Simulation summary

Σ3 (33$\bar{2}$)/($\bar{1}$ $\bar{1}$ 14) [1$\bar{1}$0] asymmetric tilt GB in bcc W by r2SCAN (remark: not checked against measurements) -> work of separation to the crystal's plain, relaxed faces 6.49 J/m², work of cleaving the perfect crystal on the boundary's planes 8.17 J/m²
Σ43 (335)[1-10] symmetric tilt grain boundary in fcc Al by r2SCAN (remark: not checked against measurements) -> work of separation to the crystal's plain, relaxed faces 1.54 J/m², work of cleaving the perfect crystal on the boundary's planes 2.10 J/m²